First-principles data

1. 1T-PtS₂, evaluated at temperature T = 600 K: r2SCAN+rVV10 median group velocity of heat-carrying phonons along the direction of lowest thermal conductivity 0.77 km s⁻¹, median lifetime of phonons carrying heat along the worst-conducting direction 27 ps
2. monoclinic Sn₅Se₇ (C2/m), evaluated at temperature T = 300 K: r2SCAN+rVV10 median heat-carrier speed in the most thermally conductive direction 1.2 km s⁻¹, τ_median of heat carriers along the axis of largest κ 4.1 ps